Computed values

thermal atomic layer deposition of PtSi on the silicon-terminated PtSi(011) surface (lattice parameters b < a < c) from Pt(CH3)2(CO)2 followed by SiCl4 and then H2, doses: 10 Pa for 2 s then 100 Pa for 10 s then 100 Pa for 10 s, with 5 s purges by a mean-field microkinetic model on optB88-vdW//rev-vdW-DF2 (worse than guessing on published processes) (remark: this model missed its lab check; growth from the precursor alone may be false; the model has no sink for the precursor's carbon, so any that stays limits growth; saturation is unsure, as dense layers rebuild the surface; no growth of PtSi, with solid C favoured; that may be false, as this functional puts deposition too far uphill) → net GPC (Pt, 100 °C) 0.00 atoms/nm², net GPC (Si, 100 °C) 0.00 atoms/nm²